DFT results

An O atom (bonded to 1 In, 1 Ga and 2 Zn; 3.10 Å from the defect) at interstitial H (charge +1; as a hydroxyl; nearest metals Ga at 2.3 Å, Ga at 2.5 Å, In at 3.2 Å, Ga at 3.4 Å and In at 3.5 Å) in amorphous InGaZnO4 (cooled at 270 K/ps) was studied in HSE06 on r2SCAN geometries (remark: such values missed their lab check; a learned potential made the glass; includes a lasting rearrangement of the glass; the sign means little, as η is near 1), where its ¹⁷O quadrupole coupling C_Q (eQV_zz/h) equals -2.94 MHz.